DFT results

1. TiZr2SiO8 (I-4): SevenNet-0 (machine-learned potential) cell volume per atom 11 Å³ per atom
2. In2PAs (P-4m2, tetragonal): PW91 minimum optical phonon frequency ω_min at the Γ point (imaginary modes negative) 54.27 cm^-1
3. MnSiO4 (Cmmm), +1% biaxial strain in the (001) plane: SevenNet-0 (machine-learned potential) E_strain 2.139 meV/atom, mean biaxial stress (tension positive) 3.801 GPa
4. YScAs2 (P4/mmm, tetragonal): MACE-MPA-0 (machine-learned potential) (remark: without LO-TO splitting) highest Γ-point phonon frequency 222 cm^-1
5. HgCd2Zn2S5 (R3m), +3% biaxial strain in the (0001) plane: Stillinger-Weber (force field) cell volume per atom 24 Å³ per atom
6. LaYH6O6 (P-6, hexagonal): DFT (PBE) electron effective mass 0.52 m_e
7. Sr2TiNbO6 (P4/mmm, tetragonal), (110) biaxial strain, ε = -1.6%: DFT (PBEsol) a-axis length 5.573 Å, lattice parameter c 3.905 Å, ρ 5.643 g cm⁻³, ⟨d_NN⟩ 2.116 Å, smallest first-neighbour distance of strontium 2.756 Å, maximum distance from Sr to its first-shell neighbors 2.792 Å
8. PbCdSe2 (R-3m, rhombohedral): SevenNet-l3i5 (machine-learned potential) minimum optical phonon frequency ω_min at the Γ point (imaginary modes negative) 42.80 cm^-1
9. W3MoSe7Te (Cm), +1.12% shear strain between [001] and [010]: GFN1-xTB (tight binding) (remark: doubtful) electron effective mass 0.67 m_e
10. TaNbS5 (Cm, monoclinic): DFT (PBE) cell volume per atom 29 Å³ per atom
11. GeSc2Se4, 2D form, strained -0.75% along both in-plane axes: vdW-DF-C09 (remark: doubtful) valence band maximum below the vacuum level 5.2 eV
12. InBPAs (Pm, monoclinic): MACE-MPA-0 (machine-learned potential) shear modulus (VRH average) 22.57 GPa, VRH Young's modulus 61.21 GPa, Hill-averaged Poisson ratio 0.356, empirically predicted hardness H_V 3.409 GPa, longitudinal acoustic velocity (polycrystalline average) 4.521 km s⁻¹, polycrystalline transverse sound velocity 2.139 km s⁻¹